six-coordinate site of α-AlF3(01-12), reaction Al* + 3 F* + 2 CH3COOH(g) → Al vacancy + AlF(CH3COO)2(g) + 2 HF(g) at a top Al atom (originally bonded to 6 F), 1.92 nm² surface cell
functional: RPBE//r2SCAN+rVV10
remark: r2SCAN+rVV10 missed its lab check on which materials etch
ΔE_rxn per atom removed (overall reaction): 3.24 eV

fluorinated (-111)-oriented slab of monoclinic ZrO2 with 18.0 × 10¹⁴ fluorine atoms per cm², reaction Zr* + 4 F* + 2 C2H6(g) → Zr vacancy + ZrF2(C2H5)2(g) + 2 HF(g) at a top Zr atom (originally bonded to 6 F; already out on the surface, 6.4 Å from its lattice site), after surface restructuring, in a cell of 1.33 nm²
functional: ωB97M-V//r2SCAN+rVV10
remark: r2SCAN+rVV10 missed its lab check on which materials etch; the surface has many rebuilt forms, and lower ones may exist; the surface is metastable, as it has a lower form
ΔE_rxn per atom removed (overall reaction): 7.46 eV

HfF4(100) with a single HfF4 unit added, reaction Hf* + 4 F* + 3 H2(g) → HfH3F(g) + 3 HF(g) at the added Hf atom (originally bonded to 6 F), 1.52 nm² surface cell
functional: r2SCAN+rVV10
remark: this method missed its lab check on which materials etch
ΔE_rxn per atom removed (overall reaction): 9.11 eV

fluorinated anatase TiO2(101) with an F coverage of 10.3 nm⁻², reaction Ti* + 4 F* + 2 HNMe2(g) → Ti vacancy + TiF2(NMe2)2(g) + 2 HF(g) at a top Ti atom (originally bonded to 4 O and 2 F), 1.16 nm² surface cell
functional: rev-vdW-DF2//r2SCAN+rVV10
remark: r2SCAN+rVV10 missed its lab check on which materials etch
ΔE_rxn per atom removed (overall reaction): 4.55 eV

LaCl3 (bulk) [P63/m], etch reaction LaCl3(s) + 3 CH3COOH(g) → La(CH3COO)3(g) + 3 HCl(g)
functional: HSE06-D3(BJ)//r2SCAN+rVV10
remark: only r2SCAN+rVV10 has a lab check's verdict
ΔE_rxn per atom removed (overall reaction): 3.34 eV